Computed values

* 3C-SiC (F-43m), Mo on C's site: DFT-HSE06 distance from the Mo atom to its nearest neighbour, Si (charge +2) 2.25 Å, displacement of the Mo atom from the lattice site (charge +2) 0.95 Å, distance from the Mo atom to its nearest neighbour, Si (charge +1) 2.22 Å, displacement of the Mo atom from the lattice site (charge +1) 1.01 Å, distance from the Mo atom to its nearest neighbour, Si (charge 0) 2.22 Å, displacement of the Mo atom from the lattice site (charge 0) 1.05 Å
* OH-terminated α-cristobalite SiO2(101), 4.9 single SiOH/nm², reaction O-AlMe(OiPr)* + O3 → O-Al(OiPr)(CH2-OOOH)* (oxidant's insertion; following O-H* + AlMe2(OiPr) → O-AlMe(OiPr)* + CH4; the grafted Al is bonded to one O and one OH of the surface), 1.63 nm² simulation cell: r²SCAN+rVV10 (remark: not checked against measurements; one determinant describes ozone poorly) activation barrier (from the adsorbed state) 0.42 eV, transition-state energy (relative to the separated reactants) -0.01 eV, reverse barrier 1.83 eV, overall barrier (largest rise from any state to a later one) 0.42 eV
* bare NiAl(110), surface Ni atom (bonded to 6 Al and 4 Ni, and to C of the adsorbate; 0.1 Å below the adsorbate-free surface's top heavy atom; one of 2 alike) beside reacted hexafluorobutadiene (split into 2 × F (on Al) and C4F4 (on Al and Ni)), coverage 1.08 per nm²: PBEsol ΔSCF on r²SCAN+rVV10 geometries (remark: its lab check passed, but had no case like this; other products may be lower) core-level Ni 2p3/2 binding energy (from the Fermi level, calibrated to one measured line) 852.79 eV, core-level Ni 2p3/2 binding-energy shift (relative to the substrate's own line) -0.08 eV
* unmodified tungsten (110), ordered monolayer of the amine C18H39N (R-NH2 → RNH2*, R = octadecyl), packing density 3.54 molecules/nm², 1 per supercell: rev-vdW-DF2 (remark: this kind of calculation missed its lab check; such tilts were far too large) tilt of the tails from the surface normal 53 degrees
* α-PbO2-type TiO2 with 2 Nd for Ti and 1 O vacancy in 16 formula units, lowest arrangement found, stress-free: DFT (LDA) (remark: the same calculation in r2SCAN+rVV10 missed its lab check; the rutile cell is partly reconstructed; the rutile cell can't hold a distortion that may lower it; the α-PbO2-type cell is partly reconstructed; these methods wrongly put other TiO2 phases below rutile; the α-PbO2-type cell's phonons weren't tested) energy relative to the rutile phase -107.0 meV per formula unit
* H-terminated Ge(110) except at the reaction site, reaction Br* + H* → HBr(g) (recombinative desorption) at two bonded surface atoms (Ge-Br and Ge-H), 1.36 nm² simulation cell: RPBE//r²SCAN+rVV10 (remark: r2SCAN+rVV10 missed its lab check on barriers) activation barrier 1.65 eV, reverse barrier (from the adsorbed products) 0.06 eV, overall barrier (largest rise from any state to a later one, desorption included) 1.65 eV
* reaction of SiH(NH2)2(SiH3) with H2O in water to give SiH(OH)(NH2)2 and SiH4, purely implicit solvation in pure water, undissociated molecules at 1 M: r²SCAN-D4/SMD//B3LYP-D4 (remark: checked against only a few measurements) Gibbs energy of reaction at 25 °C -120.8 kJ/mol
* gas-phase dissociation InH2(OMe)⁺ → InH2 + OCH3⁺ (rearranged): ωB97M-V//ωB97X-D3(BJ) (remark: not checked against measurements) dissociation energy at 0 K 1.73 eV
* antipolar orthorhombic (Pbca) ZrO2 with Si on 12.5% of the cation sites, with the dopants filling adjacent cation planes in turn, normal to the polar phase's a axis, stress-free, Zr28Si4O64 cell: HSE06 on r²SCAN+rVV10 geometries (remark: not checked against measurements) energy relative to the polar Pca21 phase 54.2 meV per formula unit
* amorphous multicomponent oxide with In, Ga and Zn cations in a mole ratio of 2:2:1, O atom (neighbours Ga at 1.86 Å (which has 4 O), Zn at 2.01 Å (4 O), In at 2.11 Å (6 O)), quenched sample no. 2, free of defects, convolved with a 1 eV broadening function, energies calibrated on the observed peak of ZnO: r²SCAN with half a core hole (remark: not checked against measurements; a learned potential made the glass) peak cross-section of the O K-edge absorption (1st of 2 peaks) 1.10 Mb, peak cross-section of the O K-edge absorption (2nd of 2 peaks) 0.95 Mb
* dissociation step CHCHCHCCH(a) → CHCHCCH(a) + CH(a) on the Si-terminated (10-11) slab of hexagonal MoSi2: r²SCAN+rVV10//rev-vdW-DF2 (remark: the same calculation in rev-vdW-DF2 missed its lab check) activation barrier from the adsorbed reactant 1.41 eV
* gaseous Ta(O)Me3, name: trimethyloxotantalum: binary-encounter-Bethe (BEB) theory on Hartree-Fock orbitals with an ωB97M-V threshold (remark: not checked against measurements; Hartree-Fock's electronic state may differ from DFT's) peak total electron-impact ionization cross section 14.6 Å², electron energy at the peak of the ionization cross section 76 eV
* (Al,Si):ZrO2, tetragonal P42/nmc, 12.5% Al plus 6.25% Si cation-site substitution with compensating vacancies on 3.12% of O sites, stress-free, Zr26Al4Si2O62 SQS supercell, one configuration: DFT (LDA) (remark: not checked against measurements) shortest edge of the pseudocubic cell 4.966 Å, middle edge of the pseudocubic cell 4.977 Å, longest edge of the pseudocubic cell 5.100 Å
* gas-phase reaction CoCp2 + Si(OH)4 → Co(OSi(OH)3)Cp + CpH, second reactant: a molecular model of a silanol, in a model with no Si-H; surface modeled: silica: ωB97X-D3(BJ) reaction entropy at 298 K and 1 bar 44.2 J/(mol K), zero-point contribution to the reaction enthalpy -0.5 kJ/mol
* h-BN-like bulk AlN (layers kept flat) with 41.7 cat.% Sc filling consecutive basal planes one at a time, fully relaxed Al28Sc20N48 supercell: DFT-PBEsol (remark: not checked against measurements) energy relative to the wurtzite phase -18.7 meV per formula unit
* amorphous In-Ga-Zn oxide (In:Ga:Zn = 10:1:1), O atom (neighbours In at 2.16 Å (which has 5 O), In at 2.16 Å (6 O), In at 2.19 Å (5 O), In at 2.29 Å (5 O)), defect-free, quenched sample 3, 1 eV broadening, energy scale calibrated to ZnO's measured peak: r²SCAN with half a core hole (remark: not checked against measurements; a learned potential made the glass) peak cross-section of the O K-edge absorption (1st of 4 peaks) 0.89 Mb, peak cross-section of the O K-edge absorption (2nd of 4 peaks) 1.18 Mb, peak cross-section of the O K-edge absorption (3rd of 4 peaks) 1.02 Mb, peak cross-section of the O K-edge absorption (4th of 4 peaks) 0.34 Mb
* I_ad on the Al/Ir-terminated (110) facet of IrAl: RPBE//rev-vdW-DF2 (remark: the same calculation in rev-vdW-DF2 missed its lab check on binding energies) harmonic free energy of adsorption at 10 Pa (200 °C) -1.34 eV, harmonic free energy of adsorption at 10 Pa (300 °C) -1.14 eV, harmonic free energy of adsorption at 10 Pa (400 °C) -0.93 eV
* amorphous In-Ga-Zn oxide (In:Ga:Zn = 3:1:2), In atom (bonded to 5 O; 3.68 Å from the defect) at an O vacancy (charge 0; the missing O was bonded to 4 In; nearest metals In at 1.7 Å, In at 2.1 Å, In at 2.2 Å, In at 2.4 Å and Ga at 3.4 Å): DFT-r2SCAN (remark: such values missed their lab check, which had only other elements; a learned potential made the glass; includes a lasting rearrangement of the glass) quadrupole coupling C_Q of ¹¹⁵In 133 MHz, field-gradient asymmetry η 0.69
* substitutional W on one S site with an adjacent S vacancy on the opposite side of free-standing monolayer 2H-WS2: DFT-HSE06 (remark: such sites, shapes and spins missed their lab check) net spin moment (charge +2) 0.0 μB, net spin moment (charge +1) 1 μB, net spin moment (charge 0) 0.0 μB, net spin moment (charge -1) 1 μB
* reaction Fe(NO)2(g) + e⁻ → Fe(NO)⁻(g) + NO(g): CCSD(T)//ωB97X-D3(BJ) (remark: not checked against measurements) thermochemical threshold energy at 0 K 0.79 eV
* amorphous phase of InGaZnO4 (270 K/ps quench), O atom (bonded to 2 In and 1 Ga; 2.20 Å from the defect) at interstitial H (charge +1; as a hydroxyl; nearest metals Ga at 2.6 Å, Zn at 2.7 Å, In at 2.7 Å, In at 3.0 Å and In at 3.0 Å): DFT-r2SCAN (remark: such values missed their lab check; a learned potential made the glass; includes a lasting rearrangement of the glass) quadrupole coupling C_Q of ¹⁷O 4.71 MHz, field-gradient asymmetry η 0.45
* Ru2B3 (P63/mmc), r2SCAN structure: PBEsol + Boltzmann transport with a constant mean free path (remark: the same calculation in r2SCAN missed its lab check) apparent carrier density from the size of the mean Hall coefficient at 295 K 2.81 ×10²² cm⁻³, Hall mobility at 295 K per nm of mean free path 1.50 cm²/(V s)
* SOBr → SO + Br (gas phase): CCSD(T)//ωB97X-D3(BJ) (remark: not checked against measurements) bond dissociation energy at 0 K 1.72 eV
* amorphous In-Ga-Zn oxide (In:Ga:Zn = 2:1:2), Ga atom (bonded to 4 O; 2.69 Å from the defect) at interstitial H (charge -1; as a hydroxyl; nearest metals Zn at 2.5 Å, In at 2.7 Å, Ga at 2.7 Å, Ga at 2.9 Å and Ga at 3.0 Å): DFT-r2SCAN (remark: not checked against measurements; a learned potential made the glass; it may ionize in a larger cell; metals trap two of the electrons, and in HSE06 such forms are almost never as stable as charge +1; includes a lasting rearrangement of the glass; without the cell's charged background, about 0.2 eV higher per unit of positive charge; with the core hole its sign may differ) initial-state Ga 1s binding-energy shift (relative to its element's mean in the defect-free film) 0.07 eV, initial-state Ga 1s binding-energy shift (relative to the same atom without the defect) -0.11 eV